DFT results

- 2H-MoS2 (P63/mmc) with O on 2.08% of the S sites (7.7×10²⁰ cm⁻³), bulk layered crystal, periodic array of neutral dopants, at the undoped r2SCAN+rVV10 lattice: r²SCAN+rVV10 (remark: not checked against measurements) average relative lattice constant change expected on relaxing the supercell -0.165 %, Δc/c upon cell relaxation 0.075 %, stress-free strain perpendicular to c -0.285 %, doping-induced linear strain coefficient β (ε = βN) -2.15 Å3, calculated E_g(strained) − E_g(unstrained) for the dopant-induced lattice strain alone 0.009 eV